Q: What does WC give for MgCaB8 (Pmn21, #31) (remark: doubtful: it includes the strain energy of another functional's geometry)?
A: The mixing enthalpy with respect to Pnma MgB4 and Pnma CaB4 is 16.00 meV atom⁻¹.